First-principles data

compound & system & functional & result \\
\hline
gaseous BiH2⁻ & singlet, anion of: bismuth dihydride & ωB97X-D3(BJ) & Hirshfeld charge on the Bi atom -0.70 e; Hirshfeld charge on each H atom -0.15 e \\
gaseous Bi(OH)⁺ & doublet, cation of: hydroxobismuth & ωB97X-D3(BJ) & Hirshfeld charge on the Bi atom 1.05 e; Hirshfeld charge on the hydroxo ligand -0.05 e; Hirshfeld spin population on the Bi atom 0.94; Hirshfeld spin population on the hydroxo ligand 0.06 \\
gaseous BiI3⁻ & doublet, anion of: bismuth triiodide & ωB97X-D3(BJ) & Hirshfeld charge on the Bi atom 0.22 e; least positive Hirshfeld charge on one I atom -0.47 e; most positive Hirshfeld charge on one I atom -0.27 e; Hirshfeld spin population on the Bi atom 0.80; lowest Hirshfeld spin population on one I atom 0.06; highest Hirshfeld spin population on one I atom 0.07 \\
gaseous BiI3⁺ & doublet, rearranged, cation of: bismuth triiodide & ωB97X-D3(BJ) & Hirshfeld charge on the Bi atom 0.58 e; least positive Hirshfeld charge on one I atom 0.04 e; most positive Hirshfeld charge on one I atom 0.19 e; Hirshfeld spin population on the Bi atom 0.00; lowest Hirshfeld spin population on one I atom -0.01; highest Hirshfeld spin population on one I atom 0.50 \\